Calculated properties

compound; system; functional; calculated largest gap near EF [eV]; calculated electronic gap between occupied and empty levels [eV]
MoPBr; sheet; HSE06; 0.847; 0.847